DFT results

rhombohedral CaCN2(01-12) on hexagonal CrSi2(10-10) was studied in r2SCAN+rVV10, where its shortest distance across equals 1.91 Å.